We ran PBEsol on a (100) slab of tetragonal Cr₄Ru in I4/m (9.6 Å thick layer) and found that its surface energy σ is 3.30 J m-2. We ran r²SCAN on a (100) slab of tetragonal Mg₂Pd in I4/mcm (6.3 Å thick layer) and found that its surface energy σ is 1.28 J m-2. We ran PBEsol on a (010) slab of monoclinic Mg₂Cd₃Se₂Te₃ in Cm (8.9 Å thick layer) and found that its surface energy σ is 0.33 J m-2. We ran r²SCAN on a (101̄0) slab of hexagonal Ca₃RhGa₃Ge₂ in P6̄2m (5.9 Å thick layer) and found that its surface energy σ is 1.07 J m-2. When a (101) slab of tetragonal Ti₅CuAl₄ in P4/mmm (5.5 Å thick layer) is calculated with PBEsol, the surface energy σ is 2.31 J m-2. We ran PET-OMat-S (machine-learned potential) on a (010) slab of orthorhombic CrCoP in Pnma (3.5 Å thick layer) and found that its surface energy σ is 2.39 J m-2. When a (112̄0) slab of hexagonal W₃MoC₄ in P6̄m2 (4.3 Å thick layer) is calculated with r2SCAN+SOC (remark: doubtful: it includes the strain energy of another functional's geometry), the surface energy σ is 3.94 J m-2. When a (110) slab of tetragonal AlSb in P4₂/mnm (13.3 Å thick layer) is calculated with MACE-MPA-0 (machine-learned potential), the surface energy σ is 0.45 J m-2. When a (010) slab of monoclinic InAlTe₃ in P2₁/c (12.2 Å thick layer) is calculated with mBEEF (remark: doubtful: it includes the strain energy of another functional's geometry), the surface energy σ is 0.15 J m-2. When a (101) slab of tetragonal PdZnIn₄ in P4/mmm (14.8 Å thick layer) is calculated with r²SCAN, the surface energy σ is 0.71 J m-2. We ran HSE06 on a (110) slab of tetragonal FeNi₅ in P4/mmm (10.4 Å thick layer) (remark: doubtful: it includes the strain energy of another functional's geometry) and found that its surface energy σ is 1.61 J m-2. We ran HSE06 on the (100) surface of MoPd7 in I4/mmm (5.8 Å film) (remark: doubtful: it includes the strain energy of another functional's geometry) and found that its surface energy σ is 1.79 J m-2. When a (100) slab of monoclinic Y₂Ni₂Cu₃ in C2/m (4.4 Å thick layer) is calculated with r2SCAN+rVV10, the surface energy σ is 1.32 J m-2. We ran HISS on a (100) slab of tetragonal PbSnSe₂ in P4/nmm (6.5 Å thick layer) (remark: doubtful: it includes the strain energy of another functional's geometry) and found that its surface energy σ is 0.39 J m-2. When the (101) surface of TaNb2Si2 in P4/mbm (12.3 Å film) is calculated with rev-vdW-DF2 (remark: doubtful: it includes the strain energy of another functional's geometry), the surface energy σ is 2.71 J m-2. We ran SevenNet-l3i5+D3(BJ) (machine-learned potential) on a (001) slab of orthorhombic Ba₂SeTe in Pmmn (9.6 Å thick layer) and found that its surface energy σ is 0.58 J m-2.